Computed values

* BeCdSn₂SbAs₃ (Cm, No. 8), under biaxial strain of -3.6% in the (001) plane: DFT-PBEsol E_strained − E_unstrained 18.39 meV atom⁻¹, mean in-plane stress σ_∥ (positive = tensile) -3.275 GPa
* hafnium tin platinum selenide (HfSnPtSe₆) (R3, No. 146), +2.4% biaxial strain parallel to (0001), zero out-of-plane strain: PET-OMat-S+D3(BJ) (machine-learned potential) E_strained − E_unstrained 11.60 meV atom⁻¹, mean in-plane stress σ_∥ (positive = tensile) 3.054 GPa
* magnesium zinc telluride (MgZnTe₂) (P4̄m2, No. 115), +2.4% [001] uniaxial strain, lateral dimensions fixed: DFT (r2SCAN) E_strained − E_unstrained 3.227 meV atom⁻¹, stress along the uniaxial loading direction (positive for tension) 1.443 GPa
* gallium aluminum phosphide (GaAl₂P₃) (P3m1, No. 156), under biaxial strain of -2.4% in the (0001) plane: GFN1-xTB (tight binding) E_strained − E_unstrained 12.14 meV atom⁻¹, mean in-plane stress σ_∥ (positive = tensile) -3.971 GPa
* Pt₂Au₃ intermetallic (R3̄m, No. 166), under biaxial strain of +1% in the (0001) plane: EAM (force field) E_strained − E_unstrained 2.433 meV atom⁻¹, mean in-plane stress σ_∥ (positive = tensile) 2.182 GPa
* potassium sodium antimonide (KNa₂Sb) (Fm3̄m, No. 225), under biaxial strain of -0.8% in the (001) plane: DFT (LDA) E_strained − E_unstrained 0.548 meV atom⁻¹, mean in-plane stress σ_∥ (positive = tensile) -0.335 GPa
* Hg₄ZnSe₂Te₃ (R3m, No. 160), -3% biaxial strain parallel to (112̄0), zero out-of-plane strain: DFT-PBEsol E_strained − E_unstrained 19.07 meV atom⁻¹, mean in-plane stress σ_∥ (positive = tensile) -3.523 GPa
* Ba3SrNb2O9 (P-3m1), +2.4% biaxial strain in the (0001) plane, other dimensions held: PET-OMat-S+D3(BJ) (machine-learned potential) E_strained − E_unstrained 13.69 meV atom⁻¹, mean in-plane stress σ_∥ (positive = tensile) 5.382 GPa